Calculated properties

With transition-state theory on RPBE//r²SCAN+rVV10, we obtain for the etch step *RuF + *F → RuF2(g) (the Ru is an adatom, and takes F from the terrace) on (0001) surface of ruthenium carrying 4.0 F per nm² on the terrace (1.01 nm² cell) (remark: not checked against measurements; the products lie above the transition state) a log10(k [s⁻¹]) of the activated step at 25 °C of 3.4, a log10(k [s⁻¹]) of the activated step at 250 °C of 7.3 and a log10(k [s⁻¹]) of the activated step at 600 °C of 9.4.